Cs3RbOI2 (Immm) by MACE-MPA-0 (machine-learned potential) -> frequency of the lowest Γ-point optical mode (negative values denote imaginary frequencies) 31.67 cm^-1
ZnGaF5 (Immm), -1.5% strain applied along the [100] axis by DFT (PBEsol) (remark: doubtful: two programs disagree under PBEsol) -> strain energy 2.514 meV atom⁻¹